At the HSE06 level, a Si dangling bond back-bonded to three O atoms near the SiO2/Si(110) interface (4.3 Å into the amorphous SiO2 from interface 2, total charge 0, reaction: Si-H + HF → Si-F + H2) (remark: one path at one site in one model; not checked against measurements) shows an E(TS) w.r.t. isolated passivated site (q = 0) + gas-phase HF of 1.52 eV, an energy of the reaction end point, taking the isolated charge-neutral passivated site plus HF(g) as zero of -1.08 eV and a total-energy change from separated reactants to separated products of -1.25 eV.

At the r²SCAN with half a core hole level, an O atom (of a hydroxyl; neighbours Zn at 2.01 Å (which has 4 O), In at 2.21 Å (6 O), In at 2.22 Å (6 O); H at 0.984 Å; 0.98 Å from the defect) at interstitial H (charge +1; as a hydroxyl; nearest metals Zn at 2.4 Å, Ga at 2.5 Å, In at 2.7 Å, In at 2.7 Å and In at 3.0 Å) in amorphous oxide with a metal composition of In:Ga:Zn = 5:1:6 (broadened by 1 eV, energy scale aligned to the experimental peak of ZnO) (remark: not checked against measurements; a learned potential made the glass; includes a lasting rearrangement of the glass) shows a height of the only peak in the O K-edge absorption cross-section of 1.82 Mb.

According to ωB97X-D3(BJ), the transition state for the gas-phase protolysis reaction Mo(CH2CHCH2)4 + HI → Mo(CH2CHCH2)3I + CH3CHCH2 (step 1 of 2 on the singlet surface) has a Mo–C distance (bond broken in the reaction) of 2.31 Å, a Mo-C Mayer bond order (bond broken by the reaction) of 1.50, a H–I distance (bond broken in the reaction) of 1.96 Å, a H-I Mayer bond order (bond broken by the reaction) of 0.53, a Mo–I distance (bond formed in the reaction) of 5.35 Å and a Mayer bond order for the molybdenum–iodine bond established in the course of the reaction of 0.09.

According to r²SCAN, the calcium–nitrogen complex (Ca_{Hf}–N_{O}) in monoclinic hafnium(IV) oxide (charge +3, on the O site with 3 Hf at 2.04 to 2.14 Å, atom: Ca with 6 O at 2.17 to 2.43 Å, part of the defect) has a Ca Bader charge q (ground state) of 1.58 e.

At the LAK on r²SCAN geometries level, bulk SiGe (F-43m) in which 1.56% of the silicon sites are occupied by lead (impurity density 3.7×10²⁰ cm⁻³) (ordered alloy, periodic array of neutral dopants, at the undoped r2SCAN lattice, no spin-orbit coupling) (remark: not checked against measurements) shows an electron–dopant scattering potential (rms matrix element × cell volume) for states 0.57 Å⁻¹ apart and 0.04 eV from the band edge of 44 eV Å³.

According to RPBE//rev-vdW-DF2, the reaction Ti(N(CH3)2)4* + H* → Ti(N(CH3)2)3* + HN(CH3)2* on Si/Ti-terminated C54-TiSi2(131) (axes a < b < c) (remark: only an estimate, as no saddle converged) has an activation barrier with respect to the separately adsorbed reactants of 0.42 eV.

At the r²SCAN+rVV10 level, antipolar orthorhombic Pbca ZrO2 with a cerium cation fraction of 12.5% (+2% biaxial strain relative to the polar phase's (111) plane, lowest-energy orientation for this phase, one Zr28Ce4O64 SQS cell) shows a cell volume per cation of 35.51 Å³ and an average biaxial film stress σf (compressive negative) of 7.6 GPa.

According to HSE06, a vanadium dopant on a zinc site in IGZO [R3m] (ordered structure, charge state +1, 2 unpaired electrons) (remark: its small supercell probably lowers the symmetry) has an on-site force constant of V along the softest direction of 16.6 eV/Å², a middle eigenvalue of the on-site force-constant matrix of V of 24.1 eV/Å² and an on-site force constant of V along the stiffest direction of 24.1 eV/Å².

At the r²SCAN-D4//rev-vdW-DF2 level, solid Sn(tBu)2(OAc)2 (molecular crystal, space group P21/c, 4 formula units per primitive cell) (remark: the same calculation in rev-vdW-DF2 missed its lab check on differences between like compounds) shows a latent heat of sublimation at 298 K of 94.9 kJ/mol.

At the DD-PBE0 on HSE06 geometries level, mercury on a lattice site in cubic diamond (carbon) (charge +1, spin 3/2, about Td symmetry, nucleus: C with 4 C at 1.52 to 1.54 Å, 3.66 Å from the atom with the most spin, mean of 12 alike) shows an isotropic ¹³C hyperfine coupling constant of 2.21 MHz, a b(¹³C) (where A∥ = a + 2b) of 0.57 MHz and a Voronoi spin population of the atom of 0.010 electrons.

At the r²SCAN+rVV10 level, the reaction O-SiH3* + MeNH2 → O-SiH2(NHMe)* + H2 (co-reactant's ligand exchange; following O-H* + SiH3(NiPr2) → O-SiH3* + HNiPr2; the grafted Si is bonded to one O of the surface) on α-cristobalite SiO2(101) surface with 4.9 single silanol groups/nm² (1.63 nm² supercell) shows a TS bond length of the new Si-N bond of 1.86 Å, a TS bond length of the new H-O bond of 1.70 Å, a H–H separation in the transition state (bond formed in the reaction) of 0.94 Å, a saddle-point distance R(N···H) of the bond broken in the reaction of 1.05 Å, a saddle-point distance R(O···H) of the bond broken in the reaction of 1.29 Å and a saddle-point distance R(Si···H) of the bond broken in the reaction of 1.88 Å.

At the ωB97M-V/SMD//B3LYP-D4 level, the aqueous-phase reaction of HF2⁻ with Si(OH)3-SiH2F (Si cluster model) that breaks the Si-Si bond (3 additional explicit water molecules, 1 M etchant, associative mechanism) (remark: this method missed its lab check) shows a ΔE_elec of the reactant complex vs. separated reactants of -58.8 kJ/mol, a relative electronic energy of TS1 (Si–F bond forming, separated reactants = 0) of -31.9 kJ/mol, an electronic energy of formation of the first intermediate (adduct) from the isolated reactants of -53.2 kJ/mol, an electronic energy of the second transition state (Si–Si bond breaking) with respect to the isolated reactants of -17.3 kJ/mol, a ΔE_elec of INT2 (bond broken, new group on the center) vs. separated reactants of -44.3 kJ/mol and an electronic energy of TS3 (H transfer) relative to the separated reactants of -28.1 kJ/mol.

According to HSE06 on r²SCAN geometries, a Ga atom (bonded to 4 O at 1.81 to 1.88 Å) (the lower in coupling of 2 such) in amorphous In-Ga mixed oxide with a molar In-to-Ga ratio of 1:1 (undefected host, quenched structure no. 7) (remark: such values missed their lab check; a learned potential made the glass) has a gallium-71 quadrupolar coupling C_Q of 16.1 MHz.

According to TASK on r²SCAN+rVV10 geometries, zinc-doped γ-InSe, R3m, with Zn substituting for 6.25% of the In atoms (1.1×10²¹ /cm³) (layered bulk, q = 0 dopants in a periodic supercell, site adjacent to 3 Se and 1 In on the −z side of its layer, cell fixed at the host r2SCAN+rVV10 lattice, dopant site 3m, spin-orbit coupling not included) (remark: the same calculation in HSE06 missed its lab check; another form is close in energy, and other methods may prefer it) has an optical band gap widening of the undoped host with the same number of holes in the rigid-band model of 0.894 eV, a hole optical mass from rigid-band filling of the pure host to the same carrier concentration of 0.694 m₀ and an unscreened plasma energy Ep for an equal density of holes in the frozen band structure of the undoped crystal of 1.45 eV.

According to LAK ΔSCF on r²SCAN geometries, a Hf atom (bonded to 5 O at 2.05 to 2.27 Å and 1 H at 2.22 Å; bonded to the added H; 2.0 Å into the orthorhombic Hf0.5Zr0.5O2 from the electrode's outer plane that the polarization points towards) at interstitial H (1.4 Å outside the electrode's outer plane that the polarization points towards) in a stack of orthorhombic Hf0.5Zr0.5O2 MIM structure with W(001) electrodes (remark: atoms' shifts narrowly missed their lab check; one small model of the interface; a final state screened by an electron from the metal, up to 1 eV under the poorly screened one; the oxide's binding energies are probably too high) has a Hf 4f BE shift vs. HfF4(g) (solid from EF, gas from E_vac) of -9.37 eV.

At the PBEsol level, the band of the antisymmetric C-H stretch of CH3 bonded to N (the higher in wavenumber of 2 such; 3 modes per cell) at the reacting site after the step O-H* + Hf(NMe2)4 → O-Hf(NMe2)3* + HNMe2 on Si0.5Ge0.5(100) with OH bonded to each dimer's Si and H bonded to its Ge, alternating from side to side along the dimer row (cell area 1.2 nm²) (remark: one random arrangement of the alloy; the product may have lower forms) shows an ω_harm (intensity-weighted mean) of 3012 cm⁻¹.

According to HSE06, a cobalt dopant on a niobium site in zeta-diniobium pentoxide (chemical potentials referenced to the elemental phases) (remark: an unsure finite-size correction; a hybrid suits this metal reservoir poorly; not checked against measurements) has an E_form at the VBM (q = +5) of 3.38 eV.

According to r²SCAN, a freestanding (101) thin film (t = 1.17 nm) of ditantalum silicide [I4/mcm] (18-atomic-layer slab, Ta-terminated on both sides, unrelaxed spacing of 0.34 Å to the subsurface Si layer, T = 300 K, transport along [1-1-1], projected onto atomic spheres) has a fraction of the ballistic conductance carried by layer 1 from the top (Ta) of 12.4 %, a fraction of the ballistic conductance carried by layer 2 from the top (Si) of 1.3 %, a fraction of the ballistic conductance carried by layer 3 from the top (Ta) of 9.1 %, a fraction of the ballistic conductance carried by layer 4 from the top (Ta) of 5.7 %, a fraction of the ballistic conductance carried by layer 5 from the top (Si) of 0.4 % and a fraction of the ballistic conductance carried by layer 6 from the top (Ta) of 7.3 %.

According to r²SCAN, GaP (F-43m) with Ge on 6.25% of the Ga sites (1.5×10²¹ cm⁻³) (periodic array of neutral dopants, at the undoped r2SCAN lattice, no spin-orbit coupling) (remark: the same calculation in HSE06 missed its lab check; the sampled k-points may miss some valleys) has a Fermi level with the valence band maximum set to zero of 1.927 eV.

At the ωB97M-V/SMD//B3LYP-D4 level, the aqueous cleavage of the Si-O bond of Si-OH at a corner of the cage Si4O6, whose other corners bear H (a cluster model of SiO2) by HF2⁻ (3 additional explicit water molecules, 1 M etchant, associative mechanism) (remark: this method missed its lab check) shows a relative Gibbs energy of the post-reaction complex (25 °C, separated reactants as zero) of -10.8 kJ/mol.

At the HSE06 level, a nitrogen dopant on an oxygen site in quartz-type germanium(IV) oxide (M_tot = 2 μ_B at q = +1, M_tot = 1 μ_B at q = 0) (remark: the same atoms are lower as another defect; such energies were too low in their lab check) shows a vertical emission energy for radiative capture of an electron by the defect in charge state +1 of 2.42 eV, a vertical optical ionization energy, electron to the conduction band, initial charge state 0 of 5.51 eV, a classical (Franck-Condon) emission energy for radiative hole capture at charge 0 of 0.07 eV and a vertical photoionization energy for hole emission from charge state +1 of 3.17 eV.

According to r²SCAN, an O atom (bonded to 2 Ga and 1 Zn; 3.46 Å from the defect) at interstitial H (charge -1; as H on metal; nearest metals Ga at 1.5 Å, Zn at 2.1 Å, Ga at 2.7 Å, Zn at 2.9 Å and Ga at 3.1 Å) in amorphous Ga-Zn mixed oxide with a molar Ga-to-Zn ratio of 1:1 (remark: not checked against measurements; a learned potential made the glass; usually not the lowest form at this charge; includes a lasting rearrangement of the glass; without the cell's charged background, about 0.2 eV higher per unit of positive charge; with the core hole its sign may differ) has an O 1s binding energy shift in the initial-state approximation, relative to the O mean in the pristine film of 0.06 eV and an initial-state oxygen 1s core-electron binding energy minus that of the same atom without the defect of 0.01 eV.

According to r²SCAN with HSE06 band edges, an iridium dopant on a gallium site in ordered Ga0.75Al0.25P [P-43m] (atomically ordered alloy) (remark: spin-orbit coupling matters here, and is left out; less sure for a partly filled d or f shell; a charge may not be stable) has a (-/2-) defect level above the top of the valence band of 2.10 eV and a (-/2-) defect level below the bottom of the conduction band of 0.19 eV.

According to rev-vdW-DF2//r²SCAN+rVV10, the removal of one surface atom as Mo(g) on H-covered Mo(100) at a coverage of 5.1 H atoms/nm², starting from the clean surface (0.79 nm² surface cell) (remark: not checked against measurements; a rebuilt layer, which a real surface needn't reach; an upper bound; r2SCAN+rVV10's magnetism here may be an artefact) has a lowest-energy removal cost among the sites examined, any ligands taken off the surface of 7.20 eV.